With rev-vdW-DF2, we obtain for As1 Ge2 Sb1 Te5 in P3m1 a heat of formation of -0.1 eV per atom. Calculations on C3 Nb1 Ta1 Ti1 in I4mm with PBE yield a heat of formation of -0.8 eV per atom. Calculations on Nb1 Si8 W3 in Cmmm with r2SCAN (remark: doubtful: it includes the strain energy of another functional's geometry) yield a heat of formation of -0.3 eV per atom. Calculations on perovskite BaZrS3 in Pnma with r2SCAN yield a heat of formation of -2.2 eV per atom. With r²SCAN+D3(BJ), we obtain for Cu1 Hg1 S2 in P6̄m2 (remark: doubtful: it includes the strain energy of another functional's geometry) a heat of formation of 0.0 eV per atom. With SCAN, we obtain for C2 Li1 O6 V1 in R32 (remark: doubtful: it includes the strain energy of another functional's geometry) a heat of formation of -1.9 eV per atom. Calculations on Cu1 In1 P4 Sn2 in I4̄ with PBEsol yield a heat of formation of -0.1 eV per atom. With PBEsol, we obtain for C5 N8 Si1 in I4̄ (remark: doubtful) a heat of formation of 0.4 eV per atom. With r2SCAN, we obtain for KSbO2 in R-3m a heat of formation of -1.2 eV per atom. With PBEsol, we obtain for Cd2 Pt1 Zn1 in P4/mmm a heat of formation of -0.1 eV per atom. Calculations on Ca1 Cu2 Se4 Sr1 in P4/mmm with SevenNet-l3i5 (machine-learned potential) yield a heat of formation of -0.9 eV per atom. With PBEsol, we obtain for Fe1 O6 Ru1 Sc2 in R3 a heat of formation of -2.3 eV per atom. Calculations on S1 Se5 Zn6 in C2/m with PET-OMat-S (machine-learned potential) yield a heat of formation of -0.4 eV per atom. Calculations on Al1 S2 Se2 Ta1 in Pm with PBE+D3(BJ) yield a heat of formation of -0.9 eV per atom. With PBEsol, we obtain for ordered Hf₀.₅Zr₀.₅N in P4/mmm (P4/mmm atomic arrangement with 22% mixed pairs) a heat of formation of -2.0 eV per atom. With MACE-MPA-0 (machine-learned potential), we obtain for Pb1 Pt1 S1 Te1 in R3m a heat of formation of -0.2 eV per atom.